{"formula": "intermediate minimum on the potential energy surface for the gas-phase ligand exchange WOF4 + In(CH3)3 → WO(CH3)F3 + In(CH3)2F", "case": "S = 0, new bonds formed and old bonds not yet broken", "xc": "ωB97X-D3(BJ)", "tungsten–fluorine distance for the bond that the reaction cleaves [Å]": 1.93, "W-F MBO (bond broken on reaction)": 0.73, "indium–carbon distance for the bond that the reaction cleaves [Å]": 2.27, "In-C MBO (bond broken on reaction)": 0.66, "W–C distance (bond formed in the reaction) [Å]": 2.59, "W-C Mayer bond order (bond formed by the reaction)": 0.36}